Crystal	Space group	System	Functional	Remark	Result
zircon-type HfSiO4	-	fluorine incorporated on the oxygen sublattice (FO), total spin moment of 1 μB in the 0 charge state and 0 μB in the -1 charge state	HISS	one charge is never the lowest (negative U); such barriers missed their lab check, and real ones can be far lower	classical capture barrier from the configuration-coordinate curves (electron capture at charge 0) 0.05 eV; Marcus capture barrier (electron capture at charge 0) 0.04 eV; Marcus capture barrier (hole capture at charge -1) 1.46 eV
hexagonal Hf	P63/mmc, hexagonal	substitutional magnesium impurity (MgHf)	r2SCAN meta-GGA	not checked against measurements	solution energy (against bulk Mg) 0.29 eV
O vacancy with added F near the interface of amorphous Al2O3 on β-Ga2O3(-201)	-	in the amorphous Al2O3, 1.0 Å away from interface 2	HSE06 hybrid DFT	one site in one model; a lower structure may be missing; not checked against measurements	passivation reaction energy (negative if exothermic) exchanging atoms with F2 molecules (Fermi level at mid-gap of β-Ga2O3) -3.67 eV; passivation reaction energy (negative if exothermic) from HF, releasing 1/2 H2 (Fermi level at mid-gap of β-Ga2O3) -0.77 eV
amorphous SiO_x network with stoichiometry x = 1.75 (represented by Si40O70)	-	reaction Si-Si + H2 → Si-H + H-Si of one molecule with one Si-Si bond, arithmetic mean across 2 typical bonds	r2SCAN+rVV10	barely checked against measurements; the glass is a bond-switching model; probably about 0.2 eV too low, to judge by coupled cluster on molecules; many such bonds gave no path	transition-state energy (relative to the free gas and the empty glass) 2.48 eV; activation barrier (from the molecule's lowest state beside the bond) 2.58 eV
Ge-doped GaSb (F-43m, 5.5×10²⁰ cm⁻³, 3.12% of Sb sites substituted)	-	neutral dopants in a periodic supercell, lattice constants fixed at the undoped r2SCAN+rVV10 values, without SOC	LAK on r2SCAN geometries	the same calculation in HSE06 missed its lab check	calculated change in the band gap on doping (between the host-like band edges) -0.040 eV
amorphous In-Zn oxide (In:Zn = 1:5)	-	Zn atom (bonded to 4 O; 2.54 Å from the defect) at interstitial H (charge -1; as a hydroxyl; nearest metals Zn at 2.4 Å, Zn at 2.4 Å, Zn at 2.5 Å, Zn at 2.6 Å and Zn at 2.6 Å)	r2SCAN meta-GGA	not checked against measurements; a learned potential made the glass; it may ionize in a larger cell; metals trap two of the electrons, and in HSE06 such forms are almost never as stable as charge +1; includes a lasting rearrangement of the glass; without the cell's charged background, about 0.2 eV higher per unit of positive charge; with the core hole its sign may differ	initial-state Zn 1s binding-energy shift (relative to its element's mean in the defect-free film) 0.26 eV; initial-state Zn 1s binding-energy shift (relative to the same atom without the defect) 0.12 eV
rutile TiO2	P42/mnm	vacancy of O, charge 0, spin 1, about C1 symmetry, nucleus: O with 3 Ti at 1.88 to 1.98 Å, 8.35 Å from the atom with the most spin	PBEsol on HSE06 geometries	-	isotropic ¹⁷O hyperfine coupling a 2.28 MHz; axial ¹⁷O hyperfine coupling b (A∥ = a + 2b) -1.15 MHz; net spin on the atom (in its Voronoi cell) 0.015 electrons
a-In–Ga–Zn–O with cation ratio In:Ga:Zn = 2:3:1	-	O atom (neighbours In at 2.08 Å (which has 6 O), In at 2.09 Å (6 O), In at 2.14 Å (6 O)), melt-quench model no. 7, without defects	LAK ΔSCF on r2SCAN geometries	not checked against measurements; a learned potential made the glass	core-level O 1s binding-energy shift (relative to its element's mean in the defect-free film) -0.60 eV
bare non-crystalline InGaZnO4	-	one impact of a neutral 35 eV Ar atom, 0° incidence, aimed 0.1 Å from the midpoint of the widest opening between the uppermost atoms, line of flight 1.13 Å from an O atom lying 1.8 Å beneath the top and 1.83 Å from a Zn atom lying 2.4 Å beneath the top, T_slab = 0 K, depths below the topmost host atom (negative above)	r2SCAN molecular dynamics	one trajectory, not a mean; a learned potential made the glass	distance from the projectile to its nearest atom (at 35.4 fs) 1.77 Å; distance from the projectile to its nearest atom (at 42.7 fs) 2.19 Å; distance from the projectile to its nearest atom (at 65.2 fs) 1.79 Å; distance from the projectile to its nearest atom (at 83.4 fs) 2.61 Å; distance from the projectile to its nearest atom (at 181.5 fs) 2.58 Å; distance from the projectile to its nearest atom (at 261.7 fs) 2.76 Å
monoclinic ZrO2	P21/c	Ge on Zr's site next to Si on Zr's site, charge 0, C1 symmetry, local vibrational mode: the 2nd highest of 2, mainly a stretch of O-Si	PBEsol at r2SCAN's lattice	its lab check passed, but had no case like this	harmonic wavenumber 841 cm-1
monoclinic (P21/c) HfO2 with Si on 6.25% of the cation sites and Ce on 6.25% of the cation sites	-	stress-free, one quasi-random Hf28Si2Ce2O64 cell	HSE06 on r2SCAN+rVV10 geometries	not checked against measurements	highest filled level relative to the polar Pca21 phase's (aligned at the anions) -0.02 eV; lowest empty level relative to the polar Pca21 phase's (aligned at the anions) -0.15 eV
interstitial S atom in the subsurface layers of the Co/Si-terminated CoSi2(110) slab	-	most stable subsurface site at depths of 2.15 to 4.3 Å, 1.2 S per nm²	BEEF-vdW on rescaled rev-vdW-DF2 geometries	the same calculation in rev-vdW-DF2 missed its lab check on pure metals; a host atom moved far off its site	absorption energy (S taken from gaseous H2S minus H2, negative if exothermic) 3.42 eV; energy relative to S on the surface 4.57 eV
gaseous HfHF	-	name: fluorohydridohafnium	binary-encounter-Bethe (BEB) theory on G0W0 levels//ωB97X-D3(BJ)	not checked against measurements; spin-contaminated	peak total electron-impact ionization cross section 7.19 Å²; electron energy at the peak of the ionization cross section 64 eV
H2/Si(111):CH3, with each top-layer Si bonded to a single CH3	-	non-dissociative adsorption, θ = 0.87 nm⁻²	r2SCAN+rVV10	-	deformation energy of the surface 0.00 eV; deformation energy of the adsorbate 0.00 eV; interaction energy of the deformed adsorbate and surface -0.03 eV; nonlocal dispersion term of the adsorption energy -0.02 eV; zero-point energy change on adsorption 0.02 eV; highest harmonic wavenumber of the adsorbate 4417 cm-1
amorphous InGaO_x (In/Ga = 1/5)	-	Ga atom (bonded to 5 O; to 4 O without the defect; 3.49 Å from the defect) at interstitial H (charge +1; as a hydroxyl; nearest metals Ga at 2.3 Å, Ga at 2.5 Å, In at 2.8 Å, Ga at 2.8 Å and In at 3.3 Å)	r2SCAN meta-GGA	such values missed their lab check; a learned potential made the glass; includes a lasting rearrangement of the glass	quadrupole coupling C_Q of ⁷¹Ga 22.8 MHz; field-gradient asymmetry η 0.37
HfZrO4	Pc, monoclinic	defect pair of gallium incorporated on the hafnium sublattice and yttrium incorporated on the zirconium sublattice (GaHf–YZr), polar orthorhombic phase, Hf and Zr in alternate (001) planes, charge 0, atom: Ga with 6 O at 1.87 to 2.30 Å, part of the defect	HSE06 ΔSCF on r2SCAN geometries	such values missed their lab check, which had only other elements	core-level Ga 2p binding-energy shift (relative to Ga on Hf's site at charge -1) 0.31 eV